Calculated properties

Calculations on AgF6Fr2Ga [Fm-3m, cubic] (under biaxial strain of +1.5% in the (111) plane) with HSE06 hybrid DFT yield a calculated energy band gap of 4.85 eV.
Calculations on W$_{2}$MoSi$_{2}$C$_{5}$ [#156] with PBEsol+DMFT yield a maximum PM-phase persistent d-shell moment of 0.199 μ_B, a largest unscreened (instantaneous) d-shell local moment of 1.740 μ_B and a m*/m$_{band}$ of 1.081.
With DFT (PBEsol), we obtain for Na$_{6}$OTe$_{2}$ [#164] (remark: doubtful: two programs disagree under PBEsol) a min. optical phonon freq. at Γ (imag. as negative) of 40.10 cm-1.
With HSE06 hybrid DFT, we obtain for BaSrAsBr [#160] (remark: doubtful) an electron effective mass m* of 0.27 mₑ.
With HSE06 hybrid DFT, we obtain for NaInRuH6 [P312] an elastic stiffness constant C$_{33}$ of 42.17 GPa, an elastic stiffness constant C$_{44}$ of 7.70 GPa, a ν (Hill average) of 0.319, a longitudinal sound speed in the polycrystalline material of 4.136 km/s, a polycrystalline transverse sound velocity of 2.132 km/s and an elastic Debye temperature θ$_{D}$ of 317.3 K.
With DFT (PBEsol), we obtain for ZnAu$_{2}$Al [#123] a N(E) within ~0.2 eV of E$_{F}$ of 0.239 states/eV per atom, an average v$_{F}$ of 11.74 10⁵ m/s, an orientationally averaged unscreened plasma frequency of 8.079 eV, a bare in-plane plasma frequency ω$_{p}$,ab of 8.250 eV, an ω$_{p}$ ∥ c of 7.726 eV and a directionally averaged resistivity–mean free path product of 10.02 10⁻¹⁶ Ω m².
With DFT (PBEsol), we obtain for Ba$_{2}$InRh$_{3}$O$_{8}$ [#160] a B$_{0}$ of 122 GPa.
Calculations on In$_{4}$SSe$_{3}$Te$_{2}$ [#160] (keeping the Sb$_{4}$SSe$_{3}$Te$_{2}$ lattice) with EV93 yield a N(E) within ~0.2 eV of E$_{F}$ of 0.147 states/eV per atom.
With HSE06 hybrid DFT, we obtain for Fe$_{3}$Ni$_{4}$Ge [#123] (8 GPa) (remark: doubtful: the cell isn't fully relaxed) a magnetic moment per atom of 1.57 μ_B/atom.
With r2SCAN meta-GGA, we obtain for MgY3S [Pm-3m] an enthalpy of formation of -0.88 eV/atom.
With HSEsol, we obtain for NaCuS [#216] a calculated energy band gap of 1.47 eV.
With HSE06 hybrid DFT, we obtain for InScCu$_{2}$O$_{2}$Te$_{2}$ [#99] (10 GPa) (remark: without LO-TO splitting) an ω$_{max}$(Γ) of 556 cm-1.
Calculations on V$_{2}$CSi [#31] (keeping the Mo$_{2}$CSi lattice) with DFT (PBEsol) yield a ρ(300 K) of 43.4 μΩ-cm.
Calculations on NbCoCu$_{4}$ [#216] with DFT (PBEsol) yield a min. optical phonon freq. at Γ (imag. as negative) of 79.76 cm-1.
Calculations on CsHS$_{3}$ [#4] with PET-OMat-S (machine-learned potential) yield an enthalpy of formation of -0.49 eV/atom.
Calculations on SrRu$_{2}$Si$_{2}$ [#139] with TPSS yield a V/N of 18.1 Å3/atom.
Calculations on CdPb$_{2}$Sn$_{2}$Te$_{5}$ [#44] (keeping the MgPb$_{2}$Sn$_{2}$Te$_{5}$ lattice) with LAK yield a N(E) within ~0.2 eV of E$_{F}$ of 0.051 states/eV per atom.
With HSE06 hybrid DFT, we obtain for MoPtAl$_{2}$ [#123] (-3% (001) biaxial strain) a N(E) within ~0.2 eV of E$_{F}$ of 0.271 states/eV per atom, an average v$_{F}$ of 4.552 10⁵ m/s, an energy relative to the unstrained structure of 31.52 meV atom⁻¹ and an average in-plane stress (tensile positive) of -11.52 GPa.
With DFT (PBEsol), we obtain for ordered Sn$_{0.5}$Ge$_{0.125}$Si$_{0.375}$ [#160] (shear strain of +6.75% between the [1$\bar{1}$00] and [0001] directions) a N(E) within ~0.2 eV of E$_{F}$ of 0.234 states/eV per atom, an energy relative to the unstrained structure of 9.800 meV atom⁻¹ and a shear component of the stress tensor of 1.729 GPa.
With PBEsol on HSE06 bands with spin–orbit coupling, we obtain for ScGaAl$_{2}$N$_{4}$ [#10] an electron mobility averaged over all directions at room temperature of 539.4 cm2/V·s and a Tr(μ$_{h}$)/3 at room temperature of 112.3 cm2/V·s.
Calculations on MgZn2In2Se6 [P1] with DFT (PBEsol) yield a calculated energy band gap of 0.89 eV.
With DFT-LDA, we obtain for SrCaZnGa [#216] a V/N of 24.6 Å3/atom.
Calculations on Sr$_{2}$Ta$_{2}$O$_{7}$ (strontium pyrotantalate) [#63] (shear strain of +2.25% between the [100] and [001] directions) with r2SCAN meta-GGA yield a mean high-frequency relative permittivity of 4.125 and a mean long-wavelength refractive index of 2.031.
Calculations on ordered W$_{0.5}$Mo$_{0.5}$N [#38] with r2SCAN meta-GGA yield a lattice constant a of 2.858 Å, a b lattice parameter of 5.742 Å, a unit-cell edge length c of 9.890 Å, a ρ$_{calc}$ of 12.59 g/cm3 and a mean nearest-neighbour (NN) spacing of 2.160 Å.